Task: estimate the HSE06 on r2SCAN geometries result for an H on metal at an O vacancy holding one H (charge -1; with two electrons trapped on metals) in amorphous indium-gallium oxide (1:5 In:Ga) (remark: such values missed their lab check, which had only other elements; a learned potential made the glass; some sites may ionize in a larger cell; some sites aren't minima in HSE06; some sites include a lasting rearrangement of the glass; most sites are probably less stable than at charge +1).
Answer: mean abs(C_Q) for ²H over 29 sites 0.077 MHz, min abs(C_Q) for ²H over 29 sites 0.037 MHz, largest absolute ²H quadrupole coupling constant C_Q among 29 sites 0.116 MHz, ²H C_Q magnitude std. dev. (1σ, 29 sites) 0.019 MHz, site-averaged ²H quadrupolar coupling magnitude abs(C_Q) over 6 sites bonded to 1 Ga 0.078 MHz and site-averaged ²H quadrupolar coupling magnitude abs(C_Q) over 13 sites bonded to 2 Ga 0.084 MHz

Q: What does r²SCAN give for an H on metal at an O vacancy holding two H (charge +2) in amorphous indium-zinc oxide (5:1 In:Zn) (remark: such values missed their lab check, which had only other elements; a learned potential made the glass; some sites include a lasting rearrangement of the glass)?
A: The mean abs(C_Q) for ²H over 7 sites is 0.052 MHz, the min abs(C_Q) for ²H over 7 sites is 0.041 MHz, the largest absolute ²H quadrupole coupling constant C_Q among 7 sites is 0.067 MHz, the ²H C_Q magnitude std. dev. (1σ, 7 sites) is 0.009 MHz, the site-averaged ²H quadrupolar coupling magnitude abs(C_Q) over 3 sites bonded to 2 In is 0.055 MHz and the ²H NQCC magnitude abs(C_Q), averaged over the 3 sites where it is bonded to 1 In and 1 Zn is 0.051 MHz.